First-principles data

amorphous Hf36Sc26Zr23Al15 oxide / r2SCAN+rVV10 (remark: a learned potential made the glass; this method failed its lab check; its conductivities tend to be low) / κAF(600 K) 1.14 W/m-K
a-In₂O₃–SnO₂–Ga₂O₃ (44.4 mol% In₂O₃, 51.9 mol% SnO₂, 3.7 mol% Ga₂O₃) / r2SCAN+rVV10 (remark: a learned potential made the glass) / harmonic cV at 500 K 0.428 kJ/(kg K) / harmonic cV at 600 K 0.441 kJ/(kg K)
a-Si₀.₇₃La₀.₂₇O₀.₉₇N₀.₆ / HSE06 (remark: a learned potential made the glass) / calculated band gap (tail states included) 4.305 eV
a-Ge₃₆Te₄₂Se₂₂ (at.%) / r2SCAN+rVV10 (remark: a learned potential made the glass; its conductivities tend to be high) / Cahill-Pohl minimum thermal conductivity at 300 K 0.27 W/m-K / Cahill–Pohl κ_min(T → ∞) 0.27 W/m-K / P-wave velocity VP 2.34 km/s / S-wave velocity 1.29 km/s
amorphous C31N28Si24H17 at 2.138 g/cm³ / r2SCAN+rVV10 (remark: a learned potential made the glass) / harmonic cV at 500 K 1.17 kJ/(kg K) / harmonic cV at 600 K 1.28 kJ/(kg K)
a-(HfO₂)₀.₅₉(ZrO₂)₀.₃₅(BaO)₀.₀₆ / r2SCAN+rVV10 (remark: a learned potential made the glass) / density (d) 7.754 g/cc / elastic modulus 130.604 GPa / average cation coordination 6.549 / mean bond length ⟨d⟩ 2.169 angstrom / ΔE_form -3.688 eV atom⁻¹
a-(GeO₂)₀.₇₃(SiO₂)₀.₁₁(ZnO)₀.₁(TiO₂)₀.₀₆ / r2SCAN+rVV10 (remark: a learned potential made the glass) / mass per unit volume 3.74 g/cc
amorphous InGaZnO4, Ir on Ga's site / HSE06 (remark: this method missed its lab check; a learned potential made the glass) / σ[ε_vert(+2→+1) − E_VBM] over sites 0.21 eV / σ[ε_vert(+1→+2) − E_VBM] over sites 0.23 eV / σ[ε_vert(0→+1) − E_VBM] over sites 0.16 eV / σ[ε_vert(-1→0) − E_VBM] over sites 0.31 eV / σ[ε_vert(-2→-1) − E_VBM] over sites 0.41 eV